Relaxed structures from a DFT study of these cases:
- P on Si's site with added H near the interface of nitrided SiO2 on the polar faces of 4H-SiC
- P on Si's site near the interface of nitrided SiO2 on the polar faces of 4H-SiC

They can include metastable forms and reference structures, such as a clean host or a free molecule. Learned potentials proposed many of the starting structures, and made any amorphous part.

A periodic cell (C83H3N13O62PSi121, charge -1), relaxed in HSE06:
283
Lattice="11.0972 0 0 -0.4268 11.089 0 -0.4669 -0.38 26.8402" pbc="T T T"
C 7.989 0.702 0.559
C 2.033 2.063 0.729
C 3.289 7.292 0.705
C 0.205 7.946 0.694
C 10.131 2.94 0.818
C 6.336 6.519 0.765
N 5.008 1.378 0.945
C 1.215 5.061 0.882
N 8.374 8.788 0.908
N 5.407 9.567 0.889
N 10.546 10.971 0.916
N 7.096 3.61 0.99
N 4.195 4.286 0.993
N 9.249 5.825 1.026
N 2.452 10.25 0.96
Si 9.732 1.134 1.329
Si 5.027 7.856 1.308
Si 10.047 9.289 1.317
Si 7.104 10.008 1.279
Si 1.579 0.325 1.38
Si 6.683 1.904 1.372
Si 3.763 2.591 1.386
Si 0.767 3.334 1.444
Si 2.947 5.518 1.446
Si 8.047 7.078 1.423
Si 1.993 8.551 1.35
Si 4.141 10.759 1.387
Si 8.776 4.138 1.453
Si 5.843 4.779 1.456
Si -0.16 6.251 1.487
C 9.684 1.135 3.225
C 4.993 7.775 3.214
C 1.993 8.498 3.241
C 10.127 9.24 3.222
C 7.13 10.031 3.199
C 1.58 0.38 3.262
C 6.712 1.858 3.255
C 3.715 2.593 3.273
C 0.747 3.336 3.304
C 8.832 4.09 3.313
C 5.857 4.831 3.315
C 2.884 5.567 3.307
C -0.119 6.29 3.331
C 7.978 7.059 3.291
C 4.143 10.735 3.265
Si 6.277 0.142 3.895
Si 3.289 0.871 3.906
Si 0.301 1.606 3.898
Si 8.408 2.354 3.904
Si 5.429 3.092 3.913
Si 2.455 3.831 3.927
Si 10.548 4.563 3.936
Si 7.557 5.331 3.937
Si 4.584 6.065 3.921
Si 1.591 6.789 3.923
Si 9.689 7.54 3.92
Si 6.699 8.3 3.876
Si 3.71 9.007 3.881
Si 0.723 9.74 3.887
Si 8.839 10.488 3.86
C 6.276 0.14 5.788
C 3.292 0.876 5.791
C 0.3 1.609 5.78
C 8.412 2.353 5.788
C 5.435 3.096 5.793
C 2.449 3.837 5.801
C 10.549 4.571 5.806
C 7.557 5.327 5.809
C 4.582 6.066 5.8
C 1.588 6.793 5.804
C 9.688 7.54 5.798
C 6.694 8.285 5.776
C 3.711 9.005 5.78
C 0.728 9.737 5.777
C 8.836 10.481 5.758
Si 1.583 0.372 6.403
Si 9.69 1.111 6.4
Si 6.708 1.862 6.425
Si 3.73 2.603 6.418
Si 0.736 3.337 6.413
Si 8.833 4.086 6.413
Si 5.853 4.827 6.432
Si 2.878 5.565 6.423
Si -0.128 6.307 6.418
Si 7.978 7.053 6.427
Si 4.995 7.786 6.429
Si 2.008 8.515 6.433
Si 10.118 9.261 6.42
Si 7.129 10.001 6.415
Si 4.141 10.731 6.422
C 1.586 0.369 8.27
C 9.69 1.107 8.268
C 6.706 1.865 8.306
C 3.737 2.608 8.285
C 0.736 3.34 8.282
C 8.825 4.093 8.276
C 5.848 4.826 8.312
C 2.881 5.565 8.291
C -0.134 6.312 8.286
C 7.98 7.049 8.309
C 4.993 7.78 8.313
C 2.006 8.514 8.323
C 10.119 9.265 8.306
C 7.126 9.997 8.301
C 4.139 10.729 8.31
Si -0.111 -0.096 8.939
Si 7.988 0.632 8.937
Si 4.996 1.369 8.944
Si 2.038 2.082 8.886
Si 10.093 2.841 8.864
Si 7.13 3.596 8.94
Si 1.166 5.098 8.888
Si 9.265 5.809 8.935
Si 8.412 8.775 8.944
Si 4.144 4.33 8.956
Si 6.275 6.551 8.956
Si 3.288 7.28 8.964
Si 0.291 8.025 8.958
Si 5.419 9.499 8.954
Si 2.427 10.243 8.963
C 2.05 2.069 10.726
C 10.083 2.84 10.704
C 1.171 5.11 10.736
C -0.102 -0.084 10.825
C 7.988 0.638 10.825
C 4.991 1.367 10.83
C 7.136 3.6 10.826
C 9.266 5.803 10.824
C 6.28 6.551 10.845
C 8.411 8.782 10.83
C 5.412 9.488 10.845
C 4.148 4.333 10.856
C 3.281 7.269 10.865
C 0.275 8.018 10.861
C 2.418 10.235 10.859
Si 0.74 3.331 11.13
Si 9.714 1.147 11.435
Si 6.697 1.875 11.439
Si 8.865 4.066 11.435
Si 3.698 2.6 11.466
Si 5.864 4.827 11.484
Si 2.84 5.539 11.504
Si -0.124 6.258 11.484
Si 8 7.052 11.46
Si 4.986 7.755 11.501
Si 1.987 8.504 11.469
Si 10.113 9.304 11.456
Si 7.12 10.004 11.455
Si 4.13 10.726 11.466
Si 1.591 0.404 11.556
C 0.737 3.321 12.845
C 9.725 1.196 13.323
C 6.681 1.887 13.304
C 8.892 4.05 13.346
C 8.03 7.063 13.32
C 1.995 8.434 13.348
C 10.045 9.34 13.335
C 7.106 10.017 13.335
C 1.599 0.454 13.439
C 3.702 2.615 13.366
C 5.909 4.837 13.393
C 2.817 5.493 13.438
C -0.139 6.174 13.393
C 4.971 7.725 13.416
C 4.13 10.719 13.351
Si 6.244 0.165 13.933
Si 0.398 1.811 13.856
Si 8.404 2.365 13.913
Si 2.21 3.723 13.868
Si -0.375 4.346 13.857
Si 7.671 5.344 13.916
Si 3.688 8.998 13.919
Si 8.797 10.594 13.92
Si 3.281 0.879 13.983
Si 5.415 3.132 13.976
Si 4.543 5.961 14.049
Si 9.798 7.581 13.982
Si 6.72 8.261 13.965
Si 1.506 6.72 14.077
P 0.538 9.109 14.166
C 0.734 3.29 15.155
H 6.712 8.273 15.446
O 7.948 5.438 15.54
O 3.479 8.919 15.543
O 3.625 0.971 15.614
O 8.375 2.2 15.556
O 8.546 10.751 15.563
N 6.291 0.416 15.679
N 5.367 3.105 15.744
O 4.556 5.681 15.698
N 9.495 7.767 15.701
N 1.627 6.773 15.882
N 0.743 9.427 15.861
Si 7.913 0.761 16.168
H 0.718 3.263 16.243
Si 5.036 1.465 16.264
Si 2.149 8.405 16.299
Si 8.98 6.303 16.426
Si 5.007 4.49 16.721
O 10.349 5.428 16.721
Si -0.622 8.728 16.741
Si 0.603 6.233 17.186
O 6.108 5.161 17.725
O 7.915 0.86 17.754
O 3.917 3.927 17.834
O 8.222 6.737 17.763
O 0.025 7.648 17.777
O 2.588 8.431 17.829
O 4.894 1.511 17.89
O 9.793 9.68 17.854
Si 6.872 6.33 18.524
O 1.156 5.632 18.62
Si 3.995 2.578 18.735
O 5.962 7.661 18.704
O 0.274 0.659 18.851
O 2.514 1.98 18.968
Si 7.619 0.374 19.248
Si 10.011 10.474 19.232
O 6.028 10.329 19.31
Si 2.464 8.85 19.364
O 2.06 10.413 19.401
Si 1.72 0.74 19.576
Si 5.534 8.832 19.734
O 8.993 -0.254 19.779
O 7.429 5.802 19.944
Si 0.676 6.37 20.019
O 3.946 8.774 19.99
O 7.406 1.713 20.127
O 10.137 6.202 20.132
O 1.433 7.828 20.098
O 4.615 2.775 20.212
O -0.387 9.827 20.585
Si 8.799 5.501 20.747
O 8.918 3.872 20.847
O 6.213 8.461 21.146
O 1.421 0.876 21.179
Si 7.908 2.692 21.322
O 1.181 5.663 21.398
Si 5.121 2.601 21.729
Si 0.209 10.695 21.84
O 6.539 3.37 21.882
O 5.436 1.068 22.169
O 8.57 6.091 22.227
O 7.627 10.403 22.167
O 8.632 1.827 22.49
Si 6.619 9.2 22.503
O 3.989 3.112 22.748
O 10.531 0.073 22.789
O 1.259 9.928 22.809
Si 8.971 0.33 23.006
Si 1.288 5.778 22.997
O 5.343 9.816 23.271
O 7.345 8.138 23.432
Si 5.294 0.237 23.548
O 1.841 4.368 23.528
Si 7.735 6.588 23.492
O 2.33 6.918 23.46
O 6.402 5.692 23.688
O -0.094 6.108 23.757
O 3.735 0.21 23.886
Si 3.188 3.659 24.028
Si 2.039 10.363 24.167
O 8.617 0.015 24.571
O 4.58 7.311 24.67
O 6.146 0.872 24.79
O 4.198 4.678 24.772
Si 5.29 5.862 24.834
O 8.642 6.531 24.808
Si 2.987 7.522 24.795
O 2.561 9.054 24.93
O 1.519 0.142 25.136
O 2.646 2.541 25.064
Si 10.126 6.046 25.113
O -0.046 2.168 25.231
O 8.282 2.361 25.364
Si 7.606 0.865 25.527
O 9.977 4.468 25.486
Si 1.432 1.66 25.695
Si 9.74 2.91 25.845
O 2.55 6.716 26.14
O -0.297 7.141 26.141
O 6.097 5.88 26.223
H 0.789 4.687 26.633

A periodic cell (C83H3N13O62PSi121, charge -1), relaxed in HSE06:
283
Lattice="11.0972 0 0 -0.4268 11.089 0 -0.4669 -0.38 26.8402" pbc="T T T"
C 7.992 0.717 0.548
C 2.032 2.077 0.727
C 3.288 7.301 0.69
C 0.205 7.958 0.673
C 10.133 2.954 0.811
C 6.334 6.532 0.753
N 5.009 1.395 0.936
C 1.218 5.075 0.876
N 8.374 8.803 0.895
N 5.406 9.583 0.879
N 10.546 10.986 0.909
N 7.096 3.626 0.982
N 4.196 4.301 0.987
N 9.249 5.839 1.015
N 2.452 10.266 0.955
Si 9.731 1.149 1.317
Si 5.026 7.87 1.29
Si 1.993 8.565 1.33
Si 10.047 9.303 1.299
Si 7.105 10.025 1.263
Si 1.58 0.34 1.37
Si 6.685 1.92 1.356
Si 3.762 2.606 1.375
Si 0.768 3.349 1.435
Si 8.777 4.152 1.439
Si 5.843 4.795 1.446
Si 2.947 5.533 1.437
Si 8.046 7.092 1.405
Si 4.141 10.775 1.373
Si -0.16 6.266 1.469
C 9.684 1.153 3.216
C 6.712 1.876 3.244
C 4.993 7.793 3.201
C 1.992 8.514 3.225
C 10.126 9.257 3.208
C 7.13 10.049 3.186
C 1.579 0.398 3.254
C 3.715 2.611 3.264
C 0.747 3.354 3.297
C 8.831 4.108 3.302
C 5.857 4.849 3.307
C 2.884 5.584 3.3
C -0.12 6.308 3.317
C 7.977 7.076 3.277
C 4.143 10.753 3.254
Si 8.839 10.506 3.845
Si 6.278 0.162 3.879
Si 3.288 0.89 3.893
Si 0.3 1.625 3.886
Si 8.408 2.373 3.89
Si 5.429 3.11 3.901
Si 2.455 3.85 3.915
Si 10.547 4.582 3.921
Si 7.557 5.349 3.923
Si 4.584 6.084 3.909
Si 1.591 6.807 3.908
Si 9.688 7.558 3.903
Si 6.698 8.319 3.86
Si 3.709 9.025 3.864
Si 0.723 9.757 3.871
C 8.836 10.503 5.745
C 6.277 0.163 5.774
C 3.292 0.897 5.781
C 0.3 1.631 5.771
C 8.411 2.376 5.778
C 5.435 3.119 5.784
C 2.448 3.858 5.792
C 10.546 4.594 5.794
C 7.556 5.349 5.798
C 4.581 6.088 5.791
C 1.586 6.814 5.792
C 9.686 7.56 5.784
C 6.695 8.306 5.764
C 3.711 9.027 5.766
C 0.727 9.758 5.763
Si 1.581 0.394 6.387
Si 9.689 1.134 6.384
Si 6.707 1.885 6.412
Si 3.731 2.626 6.403
Si 0.733 3.362 6.398
Si 8.832 4.11 6.402
Si 5.852 4.85 6.421
Si 2.876 5.588 6.41
Si -0.131 6.328 6.403
Si 7.977 7.073 6.413
Si 4.995 7.809 6.414
Si 2.007 8.536 6.414
Si 10.117 9.281 6.401
Si 7.128 10.024 6.398
Si 4.143 10.753 6.404
C 1.585 0.394 8.258
C 9.687 1.134 8.256
C 6.706 1.892 8.297
C 3.739 2.635 8.273
C 0.732 3.371 8.271
C 8.825 4.119 8.271
C 5.848 4.853 8.306
C 2.877 5.592 8.282
C -0.137 6.337 8.273
C 7.979 7.071 8.3
C 4.994 7.806 8.301
C 2.006 8.537 8.303
C 10.117 9.287 8.286
C 7.124 10.024 8.286
C 4.142 10.755 8.294
Si -0.119 -0.076 8.913
Si 7.986 0.658 8.923
Si 4.996 1.394 8.93
Si 2.035 2.117 8.857
Si 10.091 2.867 8.854
Si 7.13 3.623 8.932
Si 4.143 4.359 8.943
Si 1.162 5.13 8.88
Si 9.267 5.835 8.931
Si 6.272 6.579 8.947
Si 3.289 7.308 8.95
Si 0.29 8.05 8.937
Si 8.407 8.799 8.923
Si 5.42 9.523 8.94
Si 2.432 10.263 8.934
C 2.047 2.118 10.698
C 10.083 2.868 10.698
C 1.163 5.149 10.736
C -0.112 -0.063 10.803
C 7.987 0.665 10.814
C 4.989 1.395 10.821
C 7.137 3.631 10.822
C 4.144 4.368 10.848
C 9.271 5.834 10.831
C 6.276 6.583 10.844
C 3.28 7.304 10.847
C 0.274 8.047 10.833
C 8.406 8.81 10.8
C 5.413 9.515 10.837
C 2.426 10.26 10.829
Si 0.733 3.373 11.12
Si 1.596 0.439 11.435
Si 9.711 1.172 11.42
Si 6.698 1.903 11.43
Si 3.699 2.636 11.44
Si 8.867 4.095 11.436
Si 7.997 7.09 11.443
Si 10.113 9.31 11.44
Si 7.122 10.028 11.441
Si 5.863 4.858 11.477
Si 2.838 5.584 11.492
Si -0.121 6.315 11.495
Si 4.976 7.787 11.503
Si 1.974 8.533 11.466
Si 4.133 10.75 11.454
C 0.734 3.372 12.841
C 1.604 0.465 13.339
C 9.732 1.199 13.318
C 6.684 1.913 13.294
C 3.682 2.65 13.341
C 8.017 7.115 13.31
C 1.929 8.545 13.332
C 10.129 9.351 13.317
C 7.12 10.039 13.322
C 4.131 10.732 13.344
C 8.904 4.079 13.351
C 5.905 4.869 13.386
C 2.811 5.558 13.432
C -0.128 6.288 13.444
C 4.945 7.763 13.431
Si 0.37 1.867 13.845
Si 6.256 0.184 13.925
Si 8.408 2.383 13.921
Si 2.21 3.775 13.864
Si -0.368 4.414 13.897
Si 7.672 5.377 13.916
Si 8.821 10.579 13.94
Si 3.329 0.919 13.964
Si 5.42 3.157 13.973
Si 9.711 7.64 14.014
Si 6.695 8.303 13.969
Si 3.634 9.017 13.978
P 0.709 9.847 13.981
Si 4.542 5.992 14.06
Si 1.544 6.795 14.135
C 0.755 3.297 15.151
H 6.723 8.315 15.449
O 7.954 5.504 15.518
O 3.633 0.998 15.584
O 8.382 2.198 15.558
O 3.399 8.956 15.582
O 8.556 10.756 15.567
N 6.302 0.423 15.662
N 5.368 3.112 15.728
O 4.531 5.669 15.692
N 9.613 7.793 15.734
N 1.571 6.826 15.909
Si 7.923 0.756 16.181
H 0.746 3.246 16.237
Si 5.053 1.471 16.255
Si 9.04 6.314 16.423
Si 2.139 8.447 16.52
O 10.359 5.322 16.582
Si 4.983 4.483 16.727
N 0.862 9.459 16.752
Si -0.55 8.681 17.012
Si 0.577 6.134 17.182
O 6.085 5.144 17.72
O 8.233 6.674 17.746
O 7.911 0.832 17.763
O 3.885 3.88 17.806
O 4.928 1.502 17.871
O -0.199 7.349 17.932
O 2.912 8.101 17.916
O 9.551 9.444 18.073
Si 6.885 6.296 18.518
O 1.165 5.485 18.591
Si 3.961 2.524 18.707
O 5.999 7.637 18.713
O 0.308 0.46 18.803
O 2.516 1.836 18.86
Si 7.627 0.375 19.275
O 6.081 10.285 19.345
Si 9.97 10.38 19.302
Si 2.577 8.702 19.366
O 2.169 10.27 19.368
Si 1.769 0.561 19.484
Si 5.587 8.784 19.777
O 9.035 -0.097 19.868
O 7.431 5.742 19.93
Si 0.675 6.295 19.963
O 7.316 1.72 20.117
O 1.46 7.738 20.061
O 4.016 8.707 20.123
O 4.535 2.747 20.197
O 10.145 6.1 20.156
O -0.425 9.757 20.666
Si 8.79 5.453 20.757
O 8.885 3.826 20.886
O 1.493 0.771 21.092
O 6.331 8.408 21.157
Si 7.842 2.669 21.327
O 1.193 5.612 21.371
Si 5.062 2.587 21.708
Si 0.228 10.683 21.84
O 6.473 3.366 21.869
O 5.391 1.059 22.157
O 8.544 6.084 22.221
O 7.73 10.325 22.207
O 8.538 1.793 22.502
Si 6.672 9.165 22.52
O 3.933 3.105 22.728
O 10.582 0.189 22.772
O 1.245 9.918 22.848
Si 9.008 0.331 23.008
Si 1.276 5.766 22.963
O 5.377 9.814 23.228
O 2.323 6.902 23.44
Si 5.301 0.218 23.53
Si 7.723 6.554 23.501
O 7.319 8.102 23.506
O 1.806 4.368 23.555
O 6.393 5.652 23.689
O -0.104 6.122 23.724
O 3.755 0.168 23.924
Si 3.162 3.654 24.02
Si 2.04 10.343 24.19
O 8.667 0.031 24.585
O 4.569 7.294 24.656
O 6.171 0.858 24.763
O 4.184 4.661 24.766
Si 5.276 5.844 24.823
O 8.635 6.479 24.815
Si 2.975 7.498 24.779
O 2.543 9.024 24.952
O 2.643 2.529 25.061
Si 10.137 6.044 25.09
O 1.53 0.128 25.167
O -0.049 2.149 25.23
O 8.282 2.38 25.361
Si 7.623 0.873 25.506
O 10.021 4.466 25.483
Si 1.43 1.654 25.692
Si 9.747 2.914 25.834
O 2.55 6.69 26.132
O -0.297 7.149 26.12
O 6.084 5.875 26.215
H 0.796 4.699 26.628

A periodic cell (C83H3N13O62PSi121, net moment 1 μB), relaxed in HSE06:
283
Lattice="11.0972 0 0 -0.4268 11.089 0 -0.4669 -0.38 26.8402" pbc="T T T"
C 7.991 0.7 0.559
C 2.034 2.062 0.726
C 3.29 7.293 0.705
C 0.206 7.944 0.693
C 10.132 2.94 0.817
C 6.338 6.518 0.764
N 5.009 1.377 0.946
C 1.216 5.059 0.881
N 8.375 8.786 0.909
N 5.407 9.566 0.89
N 10.546 10.97 0.917
N 7.097 3.608 0.991
N 4.196 4.284 0.994
N 9.249 5.823 1.028
N 2.452 10.248 0.96
Si 9.732 1.133 1.326
Si 5.028 7.854 1.305
Si 1.993 8.55 1.348
Si 10.048 9.287 1.314
Si 7.105 10.007 1.275
Si 1.58 0.324 1.375
Si 6.684 1.902 1.37
Si 3.763 2.589 1.383
Si 0.768 3.332 1.441
Si 2.948 5.517 1.442
Si 8.048 7.076 1.422
Si 4.141 10.758 1.384
Si 8.777 4.135 1.452
Si 5.844 4.778 1.454
Si -0.16 6.249 1.484
C 9.685 1.133 3.226
C 4.994 7.772 3.214
C 1.993 8.496 3.241
C 10.127 9.237 3.222
C 7.131 10.029 3.199
C 1.581 0.379 3.262
C 6.712 1.855 3.257
C 3.715 2.591 3.274
C 0.748 3.333 3.305
C 8.832 4.087 3.315
C 5.858 4.828 3.317
C 2.884 5.564 3.307
C -0.119 6.287 3.332
C 7.979 7.056 3.293
C 4.143 10.732 3.266
Si 6.278 0.14 3.89
Si 3.288 0.869 3.903
Si 0.301 1.603 3.895
Si 8.409 2.351 3.9
Si 5.428 3.089 3.91
Si 2.456 3.829 3.924
Si 10.549 4.56 3.933
Si 7.558 5.328 3.934
Si 4.585 6.062 3.918
Si 1.592 6.785 3.918
Si 9.69 7.537 3.916
Si 6.7 8.297 3.873
Si 3.711 9.005 3.875
Si 0.723 9.738 3.882
Si 8.84 10.485 3.856
C 6.278 0.136 5.788
C 3.291 0.871 5.794
C 0.301 1.605 5.783
C 8.414 2.348 5.79
C 5.434 3.092 5.796
C 2.449 3.833 5.805
C 10.55 4.567 5.808
C 7.558 5.323 5.812
C 4.581 6.062 5.803
C 1.589 6.788 5.804
C 9.689 7.535 5.801
C 6.695 8.281 5.778
C 3.713 9.002 5.779
C 0.728 9.734 5.777
C 8.838 10.478 5.76
Si 1.582 0.368 6.4
Si 9.691 1.107 6.396
Si 6.708 1.858 6.419
Si 3.729 2.598 6.415
Si 0.737 3.333 6.409
Si 8.834 4.082 6.41
Si 5.852 4.822 6.427
Si 2.877 5.561 6.421
Si -0.127 6.301 6.413
Si 7.979 7.049 6.423
Si 4.995 7.783 6.423
Si 2.01 8.51 6.419
Si 10.119 9.257 6.413
Si 7.13 9.997 6.408
Si 4.143 10.727 6.415
C 1.585 0.363 8.279
C 9.691 1.102 8.275
C 6.707 1.861 8.307
C 3.733 2.602 8.293
C 0.736 3.335 8.289
C 8.828 4.087 8.281
C 5.848 4.82 8.314
C 2.878 5.561 8.301
C -0.131 6.306 8.29
C 7.982 7.045 8.316
C 4.992 7.777 8.315
C 2.007 8.509 8.315
C 10.121 9.259 8.307
C 7.129 9.993 8.301
C 4.143 10.725 8.311
Si -0.115 -0.105 8.933
Si 7.987 0.627 8.932
Si 4.999 1.366 8.938
Si 2.034 2.078 8.885
Si 10.095 2.837 8.865
Si 7.131 3.592 8.936
Si 1.164 5.091 8.894
Si 9.269 5.803 8.932
Si 6.272 6.546 8.945
Si 0.296 8.02 8.944
Si 8.414 8.774 8.939
Si 5.423 9.495 8.948
Si 2.432 10.232 8.945
Si 4.144 4.325 8.952
Si 3.286 7.28 8.958
C 2.042 2.066 10.746
C 10.087 2.835 10.714
C -0.104 -0.097 10.839
C 7.989 0.632 10.828
C 4.995 1.367 10.83
C 7.138 3.598 10.828
C 1.163 5.102 10.758
C 9.273 5.799 10.832
C 6.276 6.547 10.839
C 8.418 8.783 10.836
C 5.417 9.486 10.848
C 4.144 4.324 10.86
C 3.275 7.272 10.871
C 0.285 8.015 10.853
C 2.427 10.221 10.852
Si 0.732 3.328 11.149
Si 9.707 1.145 11.43
Si 6.701 1.873 11.435
Si 8.865 4.061 11.434
Si 7.995 7.049 11.43
Si 7.123 10.002 11.45
Si 1.61 0.385 11.487
Si 3.698 2.587 11.463
Si 5.863 4.821 11.475
Si 2.842 5.539 11.491
Si -0.124 6.276 11.486
Si 4.983 7.752 11.489
Si 1.98 8.504 11.464
Si 10.13 9.273 11.456
Si 4.136 10.732 11.458
C 0.736 3.297 12.876
C 9.722 1.17 13.328
C 6.679 1.881 13.306
C 7.996 7.067 13.294
C 7.126 10.005 13.338
C 4.148 10.707 13.347
C 3.671 2.604 13.373
C 8.902 4.048 13.353
C 5.903 4.827 13.39
C 2.816 5.506 13.425
C -0.13 6.236 13.442
C 4.958 7.718 13.406
C 1.925 8.526 13.382
C 10.163 9.323 13.398
C 1.578 0.351 13.507
Si 6.261 0.157 13.944
Si 0.341 1.813 13.916
Si 8.4 2.358 13.912
Si 2.206 3.727 13.892
Si -0.376 4.362 13.896
Si 7.663 5.332 13.913
Si 9.682 7.567 13.928
Si 3.699 8.994 13.916
Si 3.344 0.872 13.985
Si 5.413 3.122 13.986
Si 4.549 5.958 14.046
Si 6.693 8.266 13.965
P 0.698 9.743 14.035
Si 8.811 10.569 13.952
Si 1.553 6.716 14.082
C 0.727 3.277 15.193
H 6.703 8.256 15.445
O 7.964 5.462 15.527
O 3.495 8.938 15.537
O 3.635 0.956 15.616
O 8.385 2.194 15.553
N 9.502 7.791 15.643
O 8.542 10.743 15.583
N 6.296 0.414 15.686
N 5.367 3.103 15.749
O 4.546 5.677 15.69
N 0.733 9.427 15.708
N 1.634 6.805 15.857
Si 7.913 0.767 16.185
Si 5.045 1.466 16.282
H 0.707 3.253 16.28
Si 2.144 8.436 16.259
Si 8.984 6.34 16.416
Si 5.017 4.5 16.726
O 10.358 5.475 16.701
Si -0.636 8.802 16.651
Si 0.604 6.287 17.172
O 6.135 5.188 17.693
O 8.22 6.803 17.733
O 0.045 7.737 17.674
O 7.907 0.889 17.763
O 3.938 3.946 17.844
O 2.543 8.525 17.792
O 9.831 9.759 17.782
O 4.883 1.518 17.898
Si 6.881 6.36 18.51
O 1.151 5.701 18.601
O 5.961 7.68 18.692
O 0.276 0.708 18.842
Si 4.003 2.598 18.754
O 2.511 2.028 18.977
Si 10.027 10.506 19.202
Si 7.621 0.382 19.258
Si 2.45 8.901 19.345
O 6.021 10.348 19.301
O 2.068 10.468 19.402
Si 1.714 0.787 19.588
O 8.994 -0.281 19.743
Si 5.527 8.85 19.726
O 7.453 5.816 19.912
O 3.935 8.788 19.949
Si 0.68 6.407 20.026
O 7.433 1.72 20.136
O 10.143 6.228 20.115
O 1.417 7.872 20.064
O 4.637 2.788 20.219
O -0.369 9.854 20.548
Si 8.809 5.517 20.741
O 8.932 3.889 20.841
O 6.195 8.478 21.139
O 1.402 0.91 21.184
Si 7.929 2.707 21.33
O 1.194 5.701 21.391
Si 5.14 2.615 21.741
Si 0.208 10.707 21.829
O 6.558 3.386 21.882
O 7.611 10.426 22.147
O 5.455 1.081 22.172
O 8.568 6.112 22.212
O 8.654 1.841 22.493
Si 6.612 9.216 22.496
O 10.521 0.054 22.776
O 4.004 3.126 22.751
O 1.266 9.942 22.788
Si 8.966 0.334 23.002
Si 1.297 5.79 22.998
O 5.339 9.825 23.27
O 7.351 8.156 23.415
O 1.85 4.374 23.505
Si 7.736 6.604 23.485
O 2.339 6.928 23.461
Si 5.295 0.247 23.55
O 6.403 5.71 23.683
O -0.089 6.109 23.751
O 3.733 0.226 23.871
Si 3.192 3.67 24.027
Si 2.039 10.374 24.154
O 8.608 0.015 24.562
O 4.586 7.326 24.68
O 6.142 0.877 24.797
O 4.196 4.694 24.771
Si 5.293 5.874 24.835
O 8.647 6.544 24.796
Si 2.992 7.536 24.798
O 2.562 9.068 24.919
O 1.517 0.152 25.122
O 2.645 2.554 25.062
Si 10.128 6.05 25.108
O -0.045 2.176 25.227
O 8.283 2.361 25.364
Si 7.605 0.866 25.526
O 9.973 4.474 25.484
Si 1.432 1.667 25.689
Si 9.739 2.914 25.842
O 2.547 6.729 26.139
O -0.296 7.14 26.139
O 6.103 5.881 26.223
H 0.788 4.685 26.633
